monoclinic hafnium oxide (space group P2<sub>1</sub>/c, no. 14), H<sub>i</sub>-H<sub>i</sub> pair, overall spin moment 1 μB when the defect charge is -1, 0 μB when it is -2, metastable arrangement when it is -2 | HSE06 hybrid DFT (remark: one charge is never the lowest (negative U); the pair isn't bound at some charges; one vibration describes it poorly; such barriers missed their lab check, and real ones can be far lower) | classical capture barrier from the configuration-coordinate curves (electron capture at charge -1): 0.06 eV | Marcus capture barrier (electron capture at charge -1): 0.02 eV